Computed values

Os₁ on H-passivated diamond(111) (one H per top C atom)
functional: r2SCAN+rVV10
remark: this method missed its lab check on metal adatoms; one such structure, met by chance
ΔE_ads relative to the free atom, after incorporation into or rearrangement of the surface: -2.041 eV

isolated C adatom on single-layer MoTe₂
functional: r2SCAN+rVV10
remark: not checked against measurements; one such structure, met by chance
ΔE_ads relative to the free atom, after incorporation into or rearrangement of the surface: -4.955 eV